crystal & space group & case & functional & result \\
\hline
ScHF & No. 216 & - & DFT-PBE & unit-cell parameter a 5.094 Å; theoretical density 3.263 g/cm3; mean NN distance 2.206 Å \\
WMo₂ & No. 69 & (100) plane strained biaxially by -1% & DFT-PBE & unit-cell parameter a 3.193 Å; b lattice parameter 4.437 Å; c-axis length 13.33 Å; theoretical density 13.22 g/cm3; mean NN distance 2.731 Å; minimum first-shell distance around Mo 2.729 Å \\